Compound	Symmetry	System	Theory	Smallest-magnitude principal component of the carbon-13 HFC tensor [MHz]	¹³C hyperfine tensor eigenvalue with the second-largest absolute value [MHz]	Largest-magnitude principal value of the ¹³C hyperfine tensor [MHz]	Core contribution to A_iso(¹³C) [MHz]
4H-SiC	P6₃mc, no. 186	complex of a carbon vacancy defect and a vanadium dopant on a silicon site, 4H polytype, charge 0, spin 1/2, on the hexagonal site of C and the hexagonal site of Si, about Cs symmetry, nucleus: C with 3 Si at 1.86 to 1.89 Å and 1 V at 2.05 Å, 2.05 Å from the atom with the most spin	DFT-HSE06	-17.2	-17.6	-19.3	2.87